First-principles data

crystal; space group; case; theory; result; observed
MgZn3O4; Pmm2, orthorhombic; -; PBE; "lattice constant a 3.273 Å; lattice constant b 6.529 Å; lattice constant c 4.600 Å; density 4.805 g/cm³; mean distance to the nearest neighbour 1.993 Å; shortest distance from Zn to its first shell of neighbours 1.996 Å"; -
zirconium carbide (ZrC); P6_3/mmc, hexagonal; -; r²SCAN; "lattice constant a 3.366 Å; lattice constant c 5.316 Å; density 6.573 g/cm³; mean distance to the nearest neighbour 2.354 Å; shortest distance from Zr to its first shell of neighbours 2.354 Å; longest distance from Zr to its first shell of neighbours 2.354 Å"; ZrC (fcc, Fm-3m): density = 6.7 g/cm³
HfZrN2; P4/mmm, tetragonal; (001) biaxial strain, ε = +1.6%; PBEsol; "lattice constant a 3.250 Å; lattice constant c 4.489 Å; density 10.43 g/cm³; mean distance to the nearest neighbour 2.244 Å; shortest distance from N to its first shell of neighbours 2.244 Å; longest distance from N to its first shell of neighbours 2.298 Å"; -
Mn2IrPd; C2/m, monoclinic; -; PBEsol; "lattice constant a 8.588 Å; lattice constant b 2.761 Å; lattice constant c 4.613 Å; density 12.64 g/cm³; mean distance to the nearest neighbour 2.603 Å; β of the conventional cell 101.0 °"; -
Fe2ScIn3S8; R-3m, rhombohedral; (0001) biaxial strain, ε = +0.75%; PBE; "lattice constant a 7.608 Å; lattice constant c 18.14 Å; density 4.152 g/cm³; mean distance to the nearest neighbour 2.423 Å; shortest distance from S to its first shell of neighbours 2.326 Å; longest distance from S to its first shell of neighbours 2.671 Å"; -
SeMoO6; P4/mmm, tetragonal; at a pressure of 2.5 GPa; r²SCAN; "lattice constant a 3.704 Å; lattice constant c 7.291 Å; density 4.498 g/cm³; mean distance to the nearest neighbour 1.818 Å; mean distance from the Se site to its 6 nearest neighbours 1.822 Å"; -
scheelite SrWO4; I41/a; -; r²SCAN; "lattice constant a 5.445 Å; lattice constant c 11.94 Å; density 6.295 g/cm³; mean distance to the nearest neighbour 1.926 Å; shortest distance from W to its first shell of neighbours 1.796 Å; longest distance from W to its first shell of neighbours 1.796 Å"; a = 5.4, c = 11.91 Å (scheelite type), density = 6.35 g/cm³ (scheelite, calculated from X-ray cell)
RhCo; P-6m2, hexagonal; -; PBEsol; "lattice constant a 2.619 Å; lattice constant c 4.141 Å; density 10.92 g/cm³; mean distance to the nearest neighbour 2.564 Å; shortest distance from Co to its first shell of neighbours 2.564 Å; longest distance from Co to its first shell of neighbours 2.619 Å"; -